Calculated properties

r2SCAN meta-GGA run on Ga5Pd (I4/mcm) finished: mean absorption cross section per unit volume of a small sphere in water at wavelengths from 700 to 1350 nm = 2.3 μm² per μm³, mean absorption cross section per unit volume of a small sphere in water at wavelengths from 400 to 700 nm = 7.2 μm² per μm³
r2SCAN meta-GGA run on NiMoSi (Cmcm) finished: mean absorption cross section per unit volume of a small sphere in water at wavelengths from 700 to 1350 nm = 3.6 μm² per μm³, mean absorption cross section per unit volume of a small sphere in water at wavelengths from 400 to 700 nm = 12.2 μm² per μm³
r2SCAN meta-GGA run on Pd4Ba2Sb2Se (P-3m1) finished: mean absorption cross section per unit volume of a small sphere in water at wavelengths from 700 to 1350 nm = 8.5 μm² per μm³, mean absorption cross section per unit volume of a small sphere in water at wavelengths from 400 to 700 nm = 26.2 μm² per μm³
r2SCAN meta-GGA run on Ni2Zr3Sc (Fmm2) finished: mean absorption cross section per unit volume of a small sphere in water at wavelengths from 700 to 1350 nm = 3.8 μm² per μm³, mean absorption cross section per unit volume of a small sphere in water at wavelengths from 400 to 700 nm = 15.7 μm² per μm³
r2SCAN meta-GGA run on Sr2Mg2Rh (P4/nmm) finished: mean absorption cross section per unit volume of a small sphere in water at wavelengths from 700 to 1350 nm = 7.7 μm² per μm³, mean absorption cross section per unit volume of a small sphere in water at wavelengths from 400 to 700 nm = 48.5 μm² per μm³
r2SCAN+rVV10 run on Sn6NiLu2 (Cmmm) finished: mean absorption cross section per unit volume of a small sphere in water at wavelengths from 700 to 1350 nm = 4.0 μm² per μm³, mean absorption cross section per unit volume of a small sphere in water at wavelengths from 400 to 700 nm = 12.6 μm² per μm³
r2SCAN+rVV10 run on SnIn4 (P3m1) finished: mean absorption cross section per unit volume of a small sphere in water at wavelengths from 700 to 1350 nm = 0.8 μm² per μm³, mean absorption cross section per unit volume of a small sphere in water at wavelengths from 400 to 700 nm = 3.1 μm² per μm³
r2SCAN meta-GGA run on PdSb2 (Pnnm) finished: mean absorption cross section per unit volume of a small sphere in water at wavelengths from 700 to 1350 nm = 4.1 μm² per μm³, mean absorption cross section per unit volume of a small sphere in water at wavelengths from 400 to 700 nm = 10.8 μm² per μm³
DFT (PBEsol) run on IrV2B2 (P4/mbm), wavelength: 633, thickness: 10 finished: mean absorption cross section per unit volume of a small sphere in water at wavelengths from 700 to 1350 nm = 4.6 μm² per μm³, ⟨ε_2^inter⟩ (λ = 800–2500 nm) = 45.8
r2SCAN+rVV10 run on Mg2Cu (Pnma) finished: mean absorption cross section per unit volume of a small sphere in water at wavelengths from 700 to 1350 nm = 2.0 μm² per μm³, mean absorption cross section per unit volume of a small sphere in water at wavelengths from 400 to 700 nm = 10.8 μm² per μm³
r2SCAN meta-GGA run on ZnNi2Y (Fm-3m) finished: mean absorption cross section per unit volume of a small sphere in water at wavelengths from 700 to 1350 nm = 6.3 μm² per μm³, mean absorption cross section per unit volume of a small sphere in water at wavelengths from 400 to 700 nm = 24.2 μm² per μm³
DFT (PBEsol) run on Ba2Pd4Sb2S (P-3m1), wavelength: 633, thickness: 10 finished: mean absorption cross section per unit volume of a small sphere in water at wavelengths from 700 to 1350 nm = 7.7 μm² per μm³, ⟨ε_2^inter⟩ (λ = 800–2500 nm) = 21.5
r2SCAN+rVV10 run on GeSb (P-3m1) finished: mean absorption cross section per unit volume of a small sphere in water at wavelengths from 700 to 1350 nm = 0.8 μm² per μm³, mean absorption cross section per unit volume of a small sphere in water at wavelengths from 400 to 700 nm = 3.3 μm² per μm³
r2SCAN meta-GGA run on Pt2Si (P-62m) finished: mean absorption cross section per unit volume of a small sphere in water at wavelengths from 700 to 1350 nm = 3.3 μm² per μm³, mean absorption cross section per unit volume of a small sphere in water at wavelengths from 400 to 700 nm = 12.3 μm² per μm³
r2SCAN meta-GGA run on Al3CuPd2 (P-3m1) finished: mean absorption cross section per unit volume of a small sphere in water at wavelengths from 700 to 1350 nm = 5.5 μm² per μm³, mean absorption cross section per unit volume of a small sphere in water at wavelengths from 400 to 700 nm = 21.0 μm² per μm³
r2SCAN meta-GGA run on Rh2KAs2 (I4/mmm) finished: mean absorption cross section per unit volume of a small sphere in water at wavelengths from 700 to 1350 nm = 8.1 μm² per μm³, mean absorption cross section per unit volume of a small sphere in water at wavelengths from 400 to 700 nm = 14.1 μm² per μm³
r2SCAN meta-GGA run on HgPdNb6 (Pm-3), wavelength: 633, thickness: 10 finished: mean absorption cross section per unit volume of a small sphere in water at wavelengths from 700 to 1350 nm = 2.9 μm² per μm³, ⟨ε_2^inter⟩ (λ = 800–2500 nm) = 72.3
r2SCAN meta-GGA run on Re2WZr (Fm-3m) finished: mean absorption cross section per unit volume of a small sphere in water at wavelengths from 700 to 1350 nm = 2.1 μm² per μm³, mean absorption cross section per unit volume of a small sphere in water at wavelengths from 400 to 700 nm = 9.0 μm² per μm³
r2SCAN meta-GGA run on Cu4MgSc (F-43m) finished: mean absorption cross section per unit volume of a small sphere in water at wavelengths from 700 to 1350 nm = 3.7 μm² per μm³, mean absorption cross section per unit volume of a small sphere in water at wavelengths from 400 to 700 nm = 18.7 μm² per μm³
r2SCAN meta-GGA run on RuSc3C4 (Immm), wavelength: 633, thickness: 10 finished: mean absorption cross section per unit volume of a small sphere in water at wavelengths from 700 to 1350 nm = 3.7 μm² per μm³, ⟨ε_2^inter⟩ (λ = 800–2500 nm) = 13.5
r2SCAN meta-GGA run on PtMgLi2 (F-43m) finished: mean absorption cross section per unit volume of a small sphere in water at wavelengths from 700 to 1350 nm = 3.4 μm² per μm³, mean absorption cross section per unit volume of a small sphere in water at wavelengths from 400 to 700 nm = 25.5 μm² per μm³
r2SCAN meta-GGA run on Ga2Pd (Fm-3m) finished: mean absorption cross section per unit volume of a small sphere in water at wavelengths from 700 to 1350 nm = 1.7 μm² per μm³, mean absorption cross section per unit volume of a small sphere in water at wavelengths from 400 to 700 nm = 20.5 μm² per μm³
r2SCAN+rVV10 run on Y2C (Fd-3m) finished: mean absorption cross section per unit volume of a small sphere in water at wavelengths from 700 to 1350 nm = 7.9 μm² per μm³, mean absorption cross section per unit volume of a small sphere in water at wavelengths from 400 to 700 nm = 19.2 μm² per μm³
r2SCAN meta-GGA run on Cu4ZrLi (F-43m) finished: mean absorption cross section per unit volume of a small sphere in water at wavelengths from 700 to 1350 nm = 3.9 μm² per μm³, mean absorption cross section per unit volume of a small sphere in water at wavelengths from 400 to 700 nm = 19.4 μm² per μm³